Calculated properties

rev-vdW-DF2 run on surface reaction Ru(dmbd)(CO)3* -> Ru(CH3C(CH2)C(CH2)CH2)(CO)3* + H* over the (10-15) facet of Ru precovered with 5.9 CO per nm², 1.69 nm² cell, dmbd: 2,3-dimethylbutadiene (remark: this method missed its lab check on clean surfaces' barriers) finished: activation barrier from the adsorbed reactant = 0.33 eV
RPBE//rev-vdW-DF2 run on reaction Rh(MeCp)(chd)* → Rh(MeCp)* + chd* on Rh(211) precovered with 7.9 O per nm², 1.78 nm² cell, chd: 1,3-cyclohexadiene (remark: the layer rearranges into a higher form than its reference, and a lower one may exist; an adsorbate's ring lies on the surface, and has nearly left its metal; the barrier may be too high, as the path starts above the reactants' lowest state; the surface itself rearranges; the reactant is unbound in this method, so this means little) finished: activation barrier from the adsorbed reactant = 1.32 eV
optB88-vdW//rev-vdW-DF2 run on the reaction CH3CH(CH3)OH* → CH3CH(CH3)O* + H* on Mo(110) precovered with 8.0 Cl per nm², 1.12 nm² cell (remark: the same calculation in rev-vdW-DF2 missed its lab check on clean surfaces' barriers; the layer rearranges into a higher form than its reference, and a lower one may exist) finished: activation barrier from the adsorbed reactant = 0.80 eV
optB88-vdW//rev-vdW-DF2 run on elementary step SiHCl3* → SiHCl2* + Cl* over Ni/Si-terminated NiSi(111) with 7.8 Ni adatoms per nm², in-plane cell area 1.16 nm² (remark: the same calculation in rev-vdW-DF2 missed its lab check on clean surfaces' barriers; an adsorbed state may be short-lived; it may split as it lands; only an estimate, as no saddle converged) finished: activation barrier from the adsorbed reactant = 0.18 eV